r2SCAN+D3(BJ) run on ordered Hf0.75Zr0.25Se2 (space group No. 12), nanosheet, 2-layer slab finished: calculated minimum direct band gap = 0.858 eV
PBEsol run on KNaY4Cu2S8 (space group Amm2) (remark: doubtful) finished: static εr = 17
PBEsol run on Ge3Si (space group C2/m) finished: calculated largest energy gap near the Fermi level = 0.332 eV, calculated energy of the lowest unoccupied state relative to the highest occupied state = 0.332 eV
WC run on K2TaBiO6 (space group No. 225) finished: Debye temperature derived from elastic moduli = 519.2 K
HSE06@PBE run on Bi2Sb2Se3Te3 (space group No. 8), nanosheet, 2-layer slab (remark: doubtful) finished: conduction band minimum below the vacuum level = 5.0 eV
PBEsol run on PtNi3Al4 (space group No. 65), (100)-oriented surface, 8.7 Å thick layer finished: electronic density of states near the Fermi level (within about 0.2 eV) = 0.518 states/eV per atom
PBE+D3(BJ) run on LiTi3S6 (space group No. 164), neutral antisite Ti on the Li sublattice, supercell size: 40 atoms finished: mean outward displacement of first-shell atoms from the defect site = -0.043 Å, largest atomic shift in the host crystal = 0.081 Å
PBE+D3(BJ) run on NbMoWS6 (space group P1), sheet, 1 layer finished: electronic density of states near the Fermi level (within about 0.2 eV) = 0.424 states/eV per atom
MACE-MPA-0+D3(BJ) (machine-learned potential) run on MnBi2Te4 (space group No. 166), nanosheet, 1L finished: cleaving energy = 0.5 J m-2
PBEsol run on W3Re (space group Pm-3n), neutral W vacancy, 32-atom cell finished: electronic density of states near the Fermi level (within about 0.4 eV) = 0.636 states/eV per atom
rev-vdW-DF2 run on V3Sb2 (space group No. 166) (remark: doubtful: it includes the strain energy of another functional's geometry) finished: formation energy from the elements = -0.1 eV atom⁻¹
PBEsol run on Si12ON15 (space group Pm) (remark: doubtful) finished: highest spin magnetic moment among all atomic sites = 0.005 μ_B